DFT results

crystal; space group; system; theory; result
Au4In5Sn3; I-42m; Hg substituting for In (site 3 of 3), 20% Hg; DFT (r2SCAN); density of states within about 0.4 eV of the Fermi level 0.310 states/eV per atom
cubic Laves phase Co₂Y; Fd-3m; -; SCAN; "density of states within about 0.4 eV of the Fermi level 0.845 states/eV per atom; spin polarisation near the Fermi level -47.77 %; largest spin moment on one atom 1.257 μB"
NiHfP2; P4/nmm; Au substituting for Ni, 1 in 8; DFT (LDA); density of states within about 0.4 eV of the Fermi level 0.461 states/eV per atom
Al₃Ni₅; Cmmm; Pt replacing Ni (Pt(Ni)) (next to 6 Al and 7 Ni), 1/20 substitution; DFT-PBEsol; density of states within about 0.4 eV of the Fermi level 0.445 states/eV per atom
Zr₄Sc; C2/m; neutral H interstitial (Hᵢ), 30-site supercell; DFT (r2SCAN); density of states within about 0.4 eV of the Fermi level 1.335 states/eV per atom
NbTa₆; R-3; -; MS1; density of states within about 0.4 eV of the Fermi level 1.352 states/eV per atom
Mo₂W₅Nb; I4/mmm; Sc replacing Nb (Sc(Nb)), 1/4 substitution; DFT (r2SCAN); density of states within about 0.4 eV of the Fermi level 0.421 states/eV per atom
Au₂Cd₂TiZr₃; P2₁/m; -; DFT (r2SCAN); "density of states within about 0.4 eV of the Fermi level 0.630 states/eV per atom; energy of mixing from Ti2CdAu and Zr2CdAu in the P21/m structure 7.004 meV/atom"
PtFe₈; I4/mmm; neutral Pt on the Fe site (Pt(Fe)) (next to 12 Fe and 2 Pt), 27-site supercell; DFT-PBEsol; "density of states within about 0.4 eV of the Fermi level 0.922 states/eV per atom; spin polarisation near the Fermi level -2.37 %; net spin moment of the cell 58.19 μB; largest spin moment on one atom 2.543 μB"
AlPd₆Ta; P4/mmm; neutral O interstitial (Oᵢ), 32-site supercell; DFT (LDA); density of states within about 0.4 eV of the Fermi level 0.331 states/eV per atom
Zn₈Ca₃Sr; Cm; neutral missing Zn atom (v(Zn)) (site 2 of 4), 36-site supercell; DFT (LDA); density of states within about 0.4 eV of the Fermi level 0.558 states/eV per atom
Ni; Fm-3m; Ga substituting for Ni, 1 in 27; DFT (r2SCAN); "density of states within about 0.4 eV of the Fermi level 1.159 states/eV per atom; spin polarisation near the Fermi level -70.13 %; net spin moment of the cell 16.88 μB; largest spin moment on one atom 0.754 μB"
Sb₃AsTe₃; C2/m; -; TM; density of states within about 0.4 eV of the Fermi level 0.185 states/eV per atom
PtCu; Pmc21; Pd substituting for Pt (next to 9 Cu and 3 Pt), 1 in 12; hybrid DFT (HSE06); density of states within about 0.4 eV of the Fermi level 0.441 states/eV per atom
Al₂InPSb₂; P3m1; neutral Al on the P site (Al(P)), 54-site supercell; DFT-PBEsol; density of states within about 0.4 eV of the Fermi level 0.125 states/eV per atom
Sn₄TaS₆Se₄; P3m1; As replacing S (As(S)) (site 6 of 6), 1/18 substitution; r²SCAN+D3(BJ); density of states within about 0.4 eV of the Fermi level 0.274 states/eV per atom